Calculated properties

formula & space group & system & method & result & experiment \\
\hline
2H-SnS2 & P-3m1 & - & vdW-DF-cx & density ρ 4.45 g/cm3; energy relative to the most stable decomposition products -48 meV per atom & density = 4.5 g/cm³ (berndtite, synthetic) \\
Dy2Zr2N3 & C2/m & - & r2SCAN meta-GGA & density ρ 8.46 g/cm3; energy relative to the most stable decomposition products 39 meV per atom; D(E$_F$) 0.33 per eV per atom & - \\
cubic double perovskite Ba$_2$YNbO$_6$ & - & - & r2SCAN meta-GGA & density ρ 6.06 g/cm3; energy relative to the most stable decomposition products -68 meV per atom; cohesive energy per atom 6.56 eV/atom & density = 6.11 g/cm³ \\
Ce$_5$Sb$_4$As & I4/mmm, #139 & - & r2SCAN+rVV10 & density ρ 6.46 g/cm3; energy relative to the most stable decomposition products 24 meV per atom; cohesive energy per atom 5.01 eV/atom; D(E$_F$) 0.55 per eV per atom & - \\
SmPdGa3 & I-4m2 & - & r2SCAN+rVV10 & density ρ 8.40 g/cm3; energy relative to the most stable decomposition products 29 meV per atom; D(E$_F$) 0.35 per eV per atom & - \\
SrCu$_2$Al$_3$ & Cmcm, #63 & - & r2SCAN+rVV10 & density ρ 4.51 g/cm3; energy relative to the most stable decomposition products -4 meV per atom; cohesive energy per atom 3.91 eV/atom; D(E$_F$) 0.19 per eV per atom & - \\
SrPd$_2$Pt$_3$ & P6/mmm, #191 & - & r2SCAN meta-GGA & density ρ 13.24 g/cm3; energy relative to the most stable decomposition products -12 meV per atom; cohesive energy per atom 5.07 eV/atom; D(E$_F$) 0.59 per eV per atom & - \\
RbSbTe$_2$ & R$\bar{3}$m, #166 & - & r2SCAN+rVV10 & density ρ 5.21 g/cm3; energy relative to the most stable decomposition products -4 meV per atom; cohesive energy per atom 2.76 eV/atom & - \\
B2 MnZn & Pm$\bar{3}$m, #221 & - & OFR2 & density ρ 7.22 g/cm3; D(E$_F$) 0.45 per eV per atom & - \\
Ga$_4$As$_3$N & P$\bar{4}$3m, #215 & - & r2SCAN+rVV10 & density ρ 5.60 g/cm3; energy relative to the most stable decomposition products 219 meV per atom; cohesive energy per atom 3.55 eV/atom; D(E$_F$) 0.05 per eV per atom & - \\
Sr2AuSb & Fm-3m & - & r2SCAN meta-GGA & density ρ 6.69 g/cm3; cohesive energy per atom 3.46 eV/atom & - \\
ScCrTeO$_6$ & P$\bar{3}$1c, #163 & - & r2SCAN meta-GGA & density ρ 5.30 g/cm3; energy relative to the most stable decomposition products 20 meV per atom; cohesive energy per atom 5.25 eV/atom & - \\
Sc$_4$Ag$_3$Al & P4/mmm, #123 & - & r2SCAN meta-GGA & density ρ 5.56 g/cm3; energy relative to the most stable decomposition products 1 meV per atom; cohesive energy per atom 3.86 eV/atom; D(E$_F$) 0.66 per eV per atom & - \\
PrNb$_2$Ir$_2$ & I4/mmm, #139 & - & DFT (PBEsol) & density ρ 11.49 g/cm3; energy relative to the most stable decomposition products 17 meV per atom; D(E$_F$) 0.62 per eV per atom & - \\
MgZnS$_2$ & Pna2$_1$, #33 & - & r2SCAN meta-GGA & density ρ 3.03 g/cm3; energy relative to the most stable decomposition products 21 meV per atom; cohesive energy per atom 3.57 eV/atom & - \\
CoAl$_{31}$O$_{48}$ & R3, #146 & - & r2SCAN meta-GGA & density ρ 4.06 g/cm3; energy relative to the most stable decomposition products 4 meV per atom; cohesive energy per atom 6.40 eV/atom & - \\
Sc$_5$Si$_3$ & P6$_3$/mcm, #193 & - & r2SCAN meta-GGA & density ρ 3.26 g/cm3; energy relative to the most stable decomposition products -90 meV per atom; cohesive energy per atom 5.08 eV/atom; D(E$_F$) 0.60 per eV per atom & density = 3.3 g/cm³ (Mn5Si3 type) \\
Pb$_7$MgSn$_{24}$Te$_{32}$ & R3m, #160 & - & HSEsol & density ρ 6.94 g/cm3; energy relative to the most stable decomposition products 5 meV per atom & - \\
CrV2O5 & C2/c & - & r2SCAN meta-GGA & density ρ 4.83 g/cm3; energy relative to the most stable decomposition products 9 meV per atom; cohesive energy per atom 5.97 eV/atom & - \\
CoNi3Si8 & Pm-3m & no spin & r2SCAN meta-GGA & density ρ 4.98 g/cm3; cohesive energy per atom 5.07 eV/atom; D(E$_F$) 0.139 per eV per atom & - \\
MnRh$_4$Ge$_2$ & R$\bar{3}$m, #166 & - & r2SCAN meta-GGA & density ρ 10.00 g/cm3; energy relative to the most stable decomposition products 6 meV per atom; cohesive energy per atom 5.21 eV/atom; D(E$_F$) 0.32 per eV per atom & - \\
IrSbTe & P2$_1$3, #198 & - & r2SCAN+rVV10 & density ρ 11.06 g/cm3; energy relative to the most stable decomposition products -100 meV per atom; cohesive energy per atom 4.78 eV/atom & density = 11.2 g/cm³ (pyrite type, 298 K, ordered, X-ray density) \\
Ge$_2$ON$_2$ & Cmc2$_1$, #36 & - & r2SCAN meta-GGA & density ρ 4.55 g/cm3; energy relative to the most stable decomposition products 4 meV per atom; cohesive energy per atom 4.69 eV/atom & - \\
LuCoAl & Amm2, #38 & - & r2SCAN meta-GGA & density ρ 8.64 g/cm3; energy relative to the most stable decomposition products 32 meV per atom; cohesive energy per atom 4.61 eV/atom; D(E$_F$) 0.55 per eV per atom & - \\
Tm$_4$Ni$_3$Ga & Pmm2, #25 & - & r2SCAN meta-GGA & density ρ 9.76 g/cm3; energy relative to the most stable decomposition products 26 meV per atom; D(E$_F$) 0.56 per eV per atom & - \\
Mg$_3$HgTe$_4$ & P$\bar{4}$3m, #215 & - & r2SCAN+rVV10 & density ρ 4.83 g/cm3; energy relative to the most stable decomposition products 10 meV per atom; cohesive energy per atom 2.83 eV/atom & - \\
V$_8$Ru & I4/mmm, #139 & - & r2SCAN meta-GGA & density ρ 7.12 g/cm3; energy relative to the most stable decomposition products 3 meV per atom; cohesive energy per atom 5.00 eV/atom; D(E$_F$) 1.28 per eV per atom & - \\
GdCrO4 & I41/amd & - & r2SCAN meta-GGA & density ρ 5.57 g/cm3; energy relative to the most stable decomposition products -14 meV per atom; cohesive energy per atom 5.94 eV/atom; D(E$_F$) 0.22 per eV per atom & - \\
NiAuSn2 & P-3m1 & - & r2SCAN meta-GGA & density ρ 10.48 g/cm3; energy relative to the most stable decomposition products -23 meV per atom; cohesive energy per atom 3.85 eV/atom; D(E$_F$) 0.47 per eV per atom & - \\
HfCo2B2 & I4/mmm & - & r2SCAN meta-GGA & density ρ 10.56 g/cm3; energy relative to the most stable decomposition products 14 meV per atom; cohesive energy per atom 6.27 eV/atom; D(E$_F$) 0.32 per eV per atom & - \\
Sr$_4$RhPt & C2/c, #15 & - & r2SCAN meta-GGA & density ρ 5.54 g/cm3; energy relative to the most stable decomposition products 11 meV per atom; cohesive energy per atom 3.50 eV/atom; D(E$_F$) 0.44 per eV per atom & - \\
BaZn$_3$ScGaO$_7$ & P6$_3$mc, #186 & - & r2SCAN meta-GGA & density ρ 5.54 g/cm3; energy relative to the most stable decomposition products -7 meV per atom; cohesive energy per atom 4.95 eV/atom & - \\